First-principles data

We ran r²SCAN+rVV10 on C22H18Ag4N4O8 in P-1 and found that its elastic stiffness C11 is 37.4 GPa, its elastic stiffness C12 is 26.0 GPa, its elastic stiffness C13 is 23.7 GPa, its elastic stiffness C22 is 89.6 GPa, its elastic stiffness C23 is 48.6 GPa and its elastic stiffness C33 is 63.5 GPa.
When Li2TiN2 in P-3m1 is calculated with r²SCAN shifted to the HSE06 gap, the computed absorption edge offset above E_g is 0.70 eV, the energy at which direct absorption first reaches 10 per micrometre is 2.68 eV, the direct absorption coefficient at 589 nm is 0.00 per μm and the ideal PCE at 0.5 μm absorber thickness (direct transitions only) is 7.3 %.
When BaMgSn3 in I-4m2 is calculated with DFT (r2SCAN), the (ρλ)_max (worst transport axis) is 38.5 ×10⁻¹⁶ Ω m².
We ran DFT (r2SCAN) on β-PbO2 in P42/mnm and found that its interband contribution to ε_2 at 3 eV is 2.5 and its interband contribution to ε_2 at 5 eV is 5.2.